First-principles data

With r2SCAN with semicore states, we obtain for an O atom (bonded to 2 In, 1 Ga and 1 Zn at 1.98 to 2.24 Å) in In-Ga-Zn oxide (amorphous, 1:3:2 metal atomic ratio) (melt-quench model no. 6, without defects) (remark: such values missed their lab check; a learned potential made the glass) a ¹⁷O quadrupole coupling constant (C_Q) of 3.17 MHz.
Calculations on an In atom (bonded to 5 O at 2.05 to 2.22 Å) in In-Ga-Zn oxide (amorphous, 10:1:1 metal atomic ratio) (melt-quench model no. 5, without defects) with r2SCAN with semicore states (remark: such values missed their lab check, which had only other elements; a learned potential made the glass) yield a nuclear quadrupole interaction constant C_Q(¹¹⁵In) of 139 MHz.
With PBEsol ΔSCF on r2SCAN+rVV10 geometries, we obtain for an O atom (bonded to N, and to Cu of the surface) of intact adsorbed Co(CO)3(NO) on uncovered (111) face of copper (θ = 1.14 nm⁻²) (remark: not checked against measurements) an O 1s BE shift (after adding the work function of the surface without adsorbates, reference: O attached to N in Co(CO)3(NO) vapor) of -4.92 eV.
Calculations on the cleavage of the Si–Ge bond by aqueous F⁻ in the Si(OH)3-Ge(GeH3)3 cluster model of SiGe (with 3 extra explicit water molecules and 1 M etchant, via an associative route) with ωB97M-V/SMD//B3LYP-D4 (remark: this method missed its lab check; ωB97M-V's barriers for Ge and SiGe are far above those from measured etch rates) yield a gas-phase electronic term ΔE‡_gas of the Gibbs energy of activation at 25 °C of -138.6 kJ/mol, a continuum solvation component of the Gibbs free energy barrier at 25 °C of 93.6 kJ/mol, a zero-point energy contribution to the Gibbs free energy of activation at 25 °C of 17.3 kJ/mol, a thermal enthalpy term in the activation free energy at 25 °C of -5.9 kJ/mol and an entropy correction (-TΔS) to the Gibbs activation energy at 25 °C of 71.7 kJ/mol.
With r2SCAN+rVV10, we obtain for the reaction Si-H* + AlCl3 → Si-Cl* + AlHCl2 (ligand's swap with surface hydrogen) on H-saturated Si(100)-2×1 (two H per dimer, one on each Si) (simulation cell of area 1.18 nm²) (remark: so low a frequency is only rough) a lower bound on the magnitude of the TS imaginary frequency of 129 cm⁻¹.
Calculations on I_{Se} in ordered ZnSe0.25S0.75 (#215) (ordered alloy) with DD-RSH-CAM (remark: a charge may not be stable; a further charge may be stable; this method missed its lab check) yield a maximum stable charge state of 1 e and a lowest stable charge state of -1 e.
Calculations on the gas-phase protolysis ZrH2F2 + H2 → ZrH3F + HF with PBE0-D3(BJ)//ωB97X-D3(BJ) (remark: the same calculation in ωB97M-V missed its lab check on transition metals' reaction enthalpies) yield a heat of reaction ΔH at 298 K of 225.4 kJ/mol.
With binary-encounter-Bethe (BEB) theory on G0W0 levels//ωB97X-D3(BJ), we obtain for gaseous Al(NEt2)3 (name: tris(diethylamido)aluminium) (remark: not checked against measurements) an E(σ_max) for electron-impact ionization of 72 eV.
With RPBE on r2SCAN geometries, we obtain for Mo-site Zr in amorphous MoN (average over sites) (remark: not checked against measurements; a learned potential made the glass; some hops differ from the host atom's; sites were chosen for an easy hop of the host's atom) a defect-pair binding energy with a neighbouring V_Mo (positive: attractive, negative: repulsive) of 0.38 eV and a vacancy-mechanism activation energy referenced to Mo self-diffusion, ΔEm − Eb with Eb positive for attraction of -0.85 eV.
Calculations on the formation of SiH3SiH2SiH2* and HBr* from Si3H8* and Br* on Si-terminated MoSi2(10-11) (hexagonal phase) with harmonic transition-state theory on rev-vdW-DF2 (remark: this method missed its lab check on barriers; a bond is so stretched that an adsorbate may be little more than its pieces) yield a log10 of the reverse rate constant in s⁻¹ at 300 °C, per site at unit coverages of 0.9.
Calculations on CoCp2 adsorbed on fluorinated anatase TiO2(101), with 5.2 terminal F and 5.2 bridging F per nm² (molecularly adsorbed at 0.86 per nm²) with r2SCAN+rVV10 (remark: a self-trapped state could be lower; the gap nearly closes, so it's sensitive to the cell and method) yield a d_min(H_ads···F_surf), nonbonded of 2.24 Å, a largest adsorption-induced change in Co-C bond length of -0.108 Å and a largest change in C-C bond length on adsorption of -0.019 Å.
Calculations on a B atom (in BCl2; bonded to 2 Cl, and to O of the surface) of reacted BCl3 (split into BCl2 (on O) and Cl (on In)) on clean bixbyite In2O3(111) surface (θ = 0.56 nm⁻²) with r2SCAN ΔSCF on r2SCAN+rVV10 geometries (remark: its lab check passed, but had no case like this; other products may be lower) yield a B 1s binding energy (referenced to the vacuum level of the adsorbate-free surface, calibrated to one measured line) of 197.88 eV.
With RPBE on r2SCAN geometries, we obtain for K_i in amorphous Ru50Zr50 (seeded in the largest open-volume sites and relaxed, site-averaged) (remark: the same calculation in r2SCAN missed its lab check; a learned potential made the glass; single hops understate the barrier to diffusion) a minimum migration energy for one hop of 1.07 eV.
With HSE, we obtain for wurtzite AlN co-doped with In (16.7% of cation sites) and La (16.7% of cation sites) (fully relaxed, single Al32In8La8N48 SQS) (remark: this method missed its lab check) a calculated VBM–CBM gap (counting any defect levels) of 2.84 eV.
Calculations on a Ga atom (bonded to 2 C, and to O of the surface) of intact adsorbed GaMe3 on clean surface of Al2O3 in the amorphous phase (θ = 0.90 nm⁻²) with r2SCAN ΔSCF on r2SCAN+rVV10 geometries (remark: not checked against measurements; one small patch, and a learned potential made the glass; partly dissociated, with a bond stretched by over 18%; at best metastable, as a reacted form is lower) yield a Ga 2p3/2 CLS (ref. Ga bound to 3 C in GaMe3 gas) of 0.12 eV, an initial-state contribution to the Ga 2p3/2 core-level binding-energy shift relative to Ga bonded to 3 C in gaseous GaMe3 of 0.87 eV and a core-hole screening contribution to the Ga 2p3/2 BE shift, referenced to Ga bonded to 3 C in gaseous TMG of -0.75 eV.
With r²SCAN, we obtain for an In atom (bonded to 5 O; 3.84 Å from the defect) at interstitial H (charge -1; as a hydroxyl; nearest metals Ga at 2.6 Å, In at 2.7 Å, In at 2.7 Å, In at 2.8 Å and Ga at 3.0 Å) in a-In-Ga-O (cation ratio In:Ga = 2:1) (remark: such values missed their lab check, which had only other elements; a learned potential made the glass; it may ionize in a larger cell; metals trap two of the electrons, and in HSE06 such forms are almost never as stable as charge +1) a nuclear quadrupole interaction constant C_Q(¹¹⁵In) of -326 MHz and a η (EFG) of 0.55.